First-principles data

Formula & Space group & System & Method & Remark & Electron affinity [eV] & lab value \\
\hline
gallium(II) sulfide (GaS) & R$\bar{3}$m, #166 & two-dimensional structure, 2 ML & rev-vdW-DF2 & - & 4.16 & - \\
B2NP & R3m & (11-20) surface, 8.7 Å film & PBEsol & - & 4.70 & - \\
rock salt barium sulphide (110) surface & Fm$\bar{3}$m, #225 & 17.8 Å thick film & WC & - & 2.21 & BaS (cubic, Fm-3m): electron affinity 0.84 eV (800 K) \\
MoW$_2$Te$_3$SSe$_2$ & - & two-dimensional structure & revTPSS & doubtful & 3.39 & - \\
Hf4PtS8Se2 & Cm & sheet, 2 layers & PBE & doubtful & 5.18 & - \\
VTaO$_5$ (010) surface & P2$_1$/m, #11 & 7.5 Å thick film & HSEsol & - & 4.62 & - \\
ordered Hf$_{0.5}$Zr$_{0.5}$O$_2$ (010) surface & Pc, #7 & 5.0 Å thick film & PBEsol & - & 3.84 & - \\
TiCaO$_2$Te (11$\bar{2}$0) surface & P3m1, #156 & 7.3 Å thick film & PBEsol & - & 3.38 & - \\